Simulation summary

With r²SCAN, we obtain for an O atom (bonded to 1 In and 3 Zn; 3.06 Å from the defect) at an O vacancy (charge +2; the missing O was bonded to 2 In and 2 Zn; nearest metals In at 2.4 Å, Zn at 2.5 Å, Zn at 2.7 Å, In at 2.8 Å and Zn at 2.9 Å) in a-InZnO (In:Zn = 1:2) (remark: such values missed their lab check; a learned potential made the glass; includes a lasting rearrangement of the glass) a ¹⁷O QCC (C_Q) of -2.53 MHz and an asymmetry parameter of the nuclear quadrupole interaction of 0.85. With HSE06, we obtain for N_O in a-InGaZnO4 (O site, d(O–Ga) = 1.88, 1.96 Å, d(O–Zn) = 2.08 Å and d(O–In) = 2.28 Å in the defect-free cell) (remark: a learned potential made the glass; not checked against measurements, and a related check on crystals missed; a single hole may be bound too weakly; one site in one model; includes a lasting rearrangement of the glass) an E_c − ε(+1/0) of 0.29 eV and an ε(+1/0) − E_v of 2.35 eV. Calculations on Zr at the Σ13 (510)[001] symmetric tilt grain boundary in fcc Cu (one solute atom per 0.98 nm²) with r²SCAN (remark: only its sign was checked against measurements) yield a free-surface minus interface segregation energy per solute atom (Rice-Wang, negative = embrittling), with the solute at its as-cleaved surface site of 1.38 eV and a W_sep(segregated) − W_sep(clean), as-cleaved solute position of 0.23 J/m2. With HSE06 on r2SCAN+rVV10 geometries, we obtain for vacancy-compensated Si-doped rocksalt ZnO (Si on 2.08% and vacancies on 2.08% of all cation sites) (cell and ions relaxed to zero stress, single Zn46SiO48 SQS cell) (remark: not checked against measurements) a valence band edge relative to the wurtzite VBM, with levels aligned at the anions of -0.12 eV and a conduction-band offset relative to the wurtzite phase, aligned at the anions of 0.25 eV. Calculations on a ferroelectric o-phase (Pca21) ZrO2 (001) layer between two grounded Ti-terminated TiN (111) contacts (8 cation planes thick, rock-salt TiN strained to fit the film, abrupt single-domain model, polarization counted from cubic fluorite, with 1/2 H added for each outermost cation at its top interface, polarized away from the top interface, planes counted from the interface that the polarization points away from) with r2SCAN+rVV10 (remark: not checked against measurements) yield a DOS at the Fermi level in cation layer 1 of 0.24 per eV per cation, a DOS at the Fermi level in cation layer 2 of 0.028 per eV per cation, a DOS at the Fermi level in cation layer 3 of 0.0040 per eV per cation, a DOS at the Fermi level in cation layer 4 of 0.0023 per eV per cation, a DOS at the Fermi level in cation layer 5 of 0.0074 per eV per cation and a DOS at the Fermi level in cation layer 6 of 0.071 per eV per cation. Calculations on a PtSSe monolayer (S-Pt-Se from the bottom) on HfS2, the upper layer displaced by 1/6 of the long diagonal of the cell relative to AbC CaB stacking (commensurate cell strained to a common lattice, A/B/C lettering from the lowest plane up, upper case for anions, AbC AbC at a shift of 1/3) with r2SCAN+rVV10 (remark: not checked against measurements) yield a ΔE_stack vs. AbC AbC of 59.00 meV per unit cell, a distance from the top atomic plane of the lower layer to the bottom atomic plane of the upper layer of 3.352 Å and an electrostatic potential step Δφ across the slab (vacuum above minus below) of 738.4 mV. With r2SCAN on r2SCAN+rVV10 geometries, we obtain for a C atom (in C6H18N3Si; bonded to 3 H and N; C-N 1.45 Å) of reacted SiH(NMe2)3 (split into C6H18N3Si (on Pt) and H (on Pt)) on bare Pt(111) (coverage 0.94 per nm²) (remark: other products may be lower; the hole is probably overscreened in this small cell) a final-state Bader charge of C, including the core-hole charge of -0.76 e and an extra electrons in the adsorbate's Bader volumes with the core hole relative to the ground state (overestimate of charge transfer) of 0.48. Calculations on an O atom (bonded to 4 In at 2.08 to 2.21 Å) in am-In2O3 (defect-free, melt-quenched sample 7) with r2SCAN with semicore states (remark: such values missed their lab check; a learned potential made the glass) yield a ¹⁷O QCC (C_Q) of -2.13 MHz. Calculations on nitrogen on the silicon site near the SiO2/silicon(001) interface (2.9 Å into the Si from interface 2, at a site bonded to 4 Si) with TASK (remark: one site in one model; one charge is only metastable; the same calculation in HSE06 missed its lab check) yield an ε(+1/0) − E_VBM, Si of -0.09 eV. Calculations on an O atom (bonded to 3 Ga; 3.01 Å from the defect) at an O vacancy holding two H (charge +2; as one H on metal and a hydroxyl; the missing O was bonded to 2 In and 1 Ga; nearest metals Ga at 1.9 Å, In at 2.3 Å, In at 2.4 Å, In at 3.4 Å and Ga at 3.5 Å) in a-InGaO (In:Ga = 1:2) with r²SCAN (remark: such values missed their lab check; a learned potential made the glass; includes a lasting rearrangement of the glass) yield a ¹⁷O QCC (C_Q) of 4.90 MHz and an asymmetry parameter of the nuclear quadrupole interaction of 0.73. With RPBE//rev-vdW-DF2, we obtain for the surface reaction SiH3CH3_ad → SiH2CH3_ad + H_ad on Si-terminated WSi2(112) (tetragonal phase) in the presence of 18.5 coadsorbed W per nm² (1.24 nm² of surface per periodic cell) (remark: the barrier may be far too high, as the path may not begin at the reactant's lowest pose; the layer is metastable; the barrier may be far too high, as the top wasn't joined to the reactant; no saddle, as the path falls straight to the products) an energy of the highest point on the proposed path relative to the gas-phase reactant of -1.69 eV. With harmonic transition-state theory on RPBE//rev-vdW-DF2, we obtain for the reaction Ir(EtCp)(chd)* → Ir(EtCp)* + chd* on Ir(211) precovered with 7.7 CO per nm² (1.82 nm² cell, chd: 1,3-cyclohexadiene) (remark: an adsorbate's ring lies on the surface, and has nearly left its metal; the barrier may be far too high, as the path may not begin at the reactant's lowest pose; the saddle has no imaginary mode on a rigid slab; may be too fast, as any rise to the separated fragments isn't counted; the reactant is unbound in this method, so this means little) a log10(k_1/s⁻¹), forward step, T = 200 °C of 5.4, a log10(k_1/s⁻¹), forward step, T = 300 °C of 7.0 and a log10(k_1/s⁻¹), forward step, T = 400 °C of 8.1. With PBEsol, we obtain for monoclinic (P21/c) ZrO2 (clamped to the polar phase's (101) plane at -2% biaxial strain, in its own lowest orientation) (remark: not checked against measurements; the monoclinic phase is strongly distorted) an energy referenced to the polar Pca21 film of 23.2 meV per formula unit. With rev-vdW-DF2//r2SCAN+rVV10, we obtain for the etch step *InBr + Br2(g) → *InBr-Br + Br (on 1 As), where Br is shared with In (Br2 splitting its Br-Br bond; once the site has reacted with 1 Br2) on bare (110) facet of InAs (simulation cell with a 1.57 nm² cross-section parallel to the surface) (remark: not checked against measurements; other bonds change too; the product isn't quite the equation's) an energy change from the separated reactants to the product of -2.15 eV. With r2SCAN on r2SCAN+rVV10 geometries, we obtain for a freestanding HfO2 membrane with (101) faces and 6 cation layers, derived from the tetragonal P42/nmc polymorph (indexed to lattice parameters 3.6, 3.6 and 5.2 Å, clean slab, each 45 Å² surface cell containing 1 O vacancy and 2 Lu on second-cation-layer Hf sites) (remark: the same calculation in r2SCAN+rVV10 missed its lab check; the doped film is only metastable; includes the doped film's leaving its phase with the dopants in the middle) an energy change on moving Lu from the film's middle to the site, negative if favorable of -0.073 eV per Lu. Calculations on a Si atom (in C2H6Si; bonded to 2 C, and to 3 Rh of the surface) of the adsorbed product of the step SiMe3* → SiMe2* + Me* (earlier: SiMe3(NMe2) dissociates at its bond to NMe2) on clean (111) surface of rhodium (areal coverage of 1.01 per square nanometer) with r2SCAN on r2SCAN+rVV10 geometries (remark: the product may have lower forms) yield an initial-state Bader charge of Si (no core hole) of 2.05 e, a final-state Bader charge of Si, including the core-hole charge of 0.90 e and an extra electrons in the adsorbate's Bader volumes with the core hole relative to the ground state (overestimate of charge transfer) of 1.55.